DFT results

formula  symmetry  system  theory  remark  result
N on O's site in amorphous Ga-Zn oxide (Ga:Zn = 1:2)  -  at an O site originally bonded to Zn at 1.90 Å, Zn at 1.92 Å, Zn at 1.95 Å, Zn at 2.04 Å, Fermi level at the conduction band minimum, against ½N2 and ½O2  HSE06 (relaxed in HSE06)  a learned potential made the glass; not checked against measurements, and a related check on crystals missed; one site in one model  E_f (q = +1) 6.38 eV; E_f (q = 0) 4.82 eV; E_f (q = -1) 3.62 eV
monoclinic HfO2  P21/c  Mg on Hf's site, net spin 0 μB at charge 0 and 1 μB at charge -1  HISS  one charge is never the lowest (negative U); one vibration describes it poorly; such values missed their lab check  energy of the effective phonon mode at charge 0, 1D configuration coordinate for the 0/-1 transition 91 meV; Huang–Rhys factor on the q = -1 potential energy surface, starting from the q = 0 structure 120; energy of the effective phonon mode at charge -1, 1D configuration coordinate for the 0/-1 transition 36 meV
a-SiO2 (free OH termination) + 5.5 HCl(ads)/nm² in a rearranged geometry  -  removal of one surface atom as SiCl4(g), 1.45 nm² surface cell  rev-vdW-DF2//r²SCAN+rVV10  not checked against measurements; a rebuilt layer, which a real surface needn't reach; an upper bound; one patch of a glass that a learned potential made  lowest removal energy found among the sites, with any ligands supplied by the surface 1.56 eV
a-InGaZnO4 (cooling rate 270 K/ps)  -  Zn atom (bonded to 4 O; 3.94 Å from the defect) at an O vacancy (charge 0; the missing O was bonded to 1 In, 1 Ga and 2 Zn; nearest metals Ga at 1.7 Å, In at 1.8 Å, Zn at 2.5 Å, Zn at 2.6 Å and Ga at 3.4 Å)  LAK on r²SCAN geometries  such values missed their lab check; a learned potential made the glass  ⁶⁷Zn C_Q -25.0 MHz
amorphous InGaZnO_x (In/Ga/Zn molar ratio 2/1/1)  -  Zn atom (with a share of the trapped electrons; neighbours O at 1.93, 2.01 and 2.22 Å; nearest metal Ga at 2.37 Å; 4.56 Å from the defect) at an O vacancy holding one H (charge -1; as H on metal; the missing O was bonded to 3 In and 1 Ga; nearest metals In at 1.8 Å, In at 2.4 Å, Ga at 2.6 Å, In at 3.5 Å and In at 3.6 Å)  LAK on r²SCAN geometries  such values missed their lab check; a learned potential made the glass; it may ionize in a larger cell; metals trap two of the electrons, and in HSE06 such forms are almost never as stable as charge +1; includes a lasting rearrangement of the glass; the sign means little, as η is near 1  ⁶⁷Zn C_Q 26.7 MHz; asymmetry parameter η of the electric field gradient tensor 0.95
gaseous VS2  -  name: vanadium disulfide  CCSD(T)//ωB97X-D3(BJ)  not checked against measurements; not a one-electron transition, so may not be a spectrum's first strong band  vertical detachment energy (VDE) of the anion 2.91 eV
MoSi2  I4/mmm, #139  off-center P on the Mo site  RPBE  not checked against measurements  defect formation energy relative to the lowest-energy P site at the Mo-rich limit where a native defect becomes spontaneous 8.29 eV; defect formation energy relative to the lowest-energy P site at the Si-rich limit where a native defect becomes spontaneous 0.25 eV; relative formation energy of P (most stable site = 0) at chemical potentials midway between the two limits 4.27 eV
single Mg atom on Te-deficient freestanding monolayer 1H-MoTe2, one Te atom removed from the top surface  -  -  RPBE on r²SCAN+rVV10 geometries  the same calculation in r2SCAN+rVV10 missed its lab check  adsorption energy at the most stable site, relative to the isolated atom (positive = bound) 1.48 eV; transition-state energy relative to the isolated atom, for passage through the sheet 1.48 eV; lowest-energy-site energy with respect to an adatom on the pristine monolayer -1.48 eV; E_TS for penetration vs. adatom on the pristine sheet 1.49 eV